YSc₂Au₆ (Immm)
functional: r2SCAN meta-GGA
E_f: -0.88 eV/atom

K2NiO2 (Pa-3)
functional: r2SCAN+U
E_f: -1.19 eV/atom

GaSbI₆ (R3̄)
functional: HSE06+D3
E_f: -0.39 eV/atom

Hf₆MoN₇ (R3̄)
functional: r2SCAN meta-GGA
E_f: -1.67 eV/atom

C₁₀H₂F₃ (Amm2)
functional: r2SCAN meta-GGA
E_f: -0.51 eV/atom

MgAl₂P₂S (P6₃mc)
functional: HSE06 hybrid DFT
E_f: -0.98 eV/atom

Zr₃SiC₂ (P6₃/mmc)
functional: r2SCAN meta-GGA
E_f: -0.92 eV/atom

Nb₄C₃S₂ (P3̄m1)
functional: vdW-DF3-opt2
E_f: -0.83 eV/atom